Q: What does DFT (PBEsol) give for a (001) film of CrAl2 (about 12 Å thick, with Mg for the outermost Al)?
A: The DOS within ~0.2 eV of E<sub>F</sub> is 0.664 states/eV per atom, the spin polarisation near the Fermi level is 14.23 % and the maximum local spin moment is 2.917 Bohr magnetons.

Q: What does BEEF-vdW give for a (010)-oriented surface of NaNiO<sub>2</sub> [Pmmn] (thickness t = 11.3 Å)?
A: The DOS within ~0.2 eV of E<sub>F</sub> is 0.273 states/eV per atom.

Q: What does hybrid DFT (HSE06) give for a (11-20)-oriented surface of RuNi<sub>2</sub>Cu [P-6m2] (thickness t = 5.1 Å)?
A: The DOS within ~0.2 eV of E<sub>F</sub> is 0.305 states/eV per atom, the spin polarisation near the Fermi level is 13.22 % and the maximum local spin moment is 1.865 Bohr magnetons.

Task: estimate the HISS result for a (100)-oriented surface of CaScTiPt<sub>2</sub> [I-4m2] (thickness t = 6.6 Å).
Answer: DOS within ~0.2 eV of E<sub>F</sub> 0.695 states/eV per atom

Task: estimate the hybrid DFT (HSE06) result for a (010)-oriented surface of FePd<sub>2</sub>Ni<sub>6</sub> [C2/m] (thickness t = 7.1 Å).
Answer: DOS within ~0.2 eV of E<sub>F</sub> 0.247 states/eV per atom, spin polarisation near the Fermi level -17.31 % and maximum local spin moment 3.604 Bohr magnetons

Task: estimate the DFT (PBEsol) result for a (100)-oriented surface of Sc<sub>4</sub>ZrN<sub>4</sub> [I4/m] (thickness t = 10.7 Å).
Answer: DOS within ~0.2 eV of E<sub>F</sub> 0.397 states/eV per atom

Q: What does DFT-LDA give for Ba<sub>2</sub>AgSi [R3m]?
A: The DOS within ~0.2 eV of E<sub>F</sub> is 0.485 states/eV per atom and the avg. Fermi velocity v<sub>F</sub> is 3.203 10⁵ m/s.

Q: What does hybrid DFT (HSE06) give for a (110)-oriented surface of RuRhAlSi [F-43m] (thickness t = 4.2 Å) (remark: doubtful)?
A: The DOS within ~0.2 eV of E<sub>F</sub> is 0.395 states/eV per atom.

Q: What does vdW-DF-C09 give for the (0001) surface of Fe3Si [P63/mmc] (6.1 Å film)?
A: The DOS within ~0.2 eV of E<sub>F</sub> is 1.006 states/eV per atom, the spin polarisation near the Fermi level is -4.66 % and the maximum local spin moment is 1.927 Bohr magnetons.

Q: What does DFT (r2SCAN) give for a film with its surfaces parallel to the (100) planes of MoAl (slab thickness of about 8 Å)?
A: The DOS within ~0.2 eV of E<sub>F</sub> is 0.840 states/eV per atom.

Task: estimate the DFT (r2SCAN) result for CdSn3Se4 [P4/mmm].
Answer: DOS within ~0.2 eV of E<sub>F</sub> 0.073 states/eV per atom

Task: estimate the DFT (r2SCAN) result for NbSn2S4Se2 [C2/m].
Answer: DOS within ~0.2 eV of E<sub>F</sub> 0.224 states/eV per atom

Task: estimate the hybrid DFT (HSE06) result for a film with its surfaces parallel to the (001) planes of Sc<sub>3</sub>Se (roughly 8 Å in thickness, outermost Sc sites occupied by Al).
Answer: DOS within ~0.2 eV of E<sub>F</sub> 0.498 states/eV per atom

Q: What does hybrid DFT (HSE06) give for Fe<sub>3</sub>Al<sub>4</sub> [I4/mmm]?
A: The DOS within ~0.2 eV of E<sub>F</sub> is 0.294 states/eV per atom, the spin polarisation near the Fermi level is -27.85 % and the maximum local spin moment is 2.662 Bohr magnetons.

Task: estimate the DFT (PBEsol) result for a (110)-oriented surface of VCo<sub>2</sub>Ga<sub>3</sub> [P4/mmm] (thickness t = 3.9 Å) (remark: doubtful: the average over energy may be far from the value at the Fermi level itself, and can even change the other way).
Answer: DOS within ~0.2 eV of E<sub>F</sub> 0.911 states/eV per atom

Task: estimate the DFT (r2SCAN) result for HfIrAl<sub>2</sub> [Cmcm].
Answer: DOS within ~0.2 eV of E<sub>F</sub> 0.404 states/eV per atom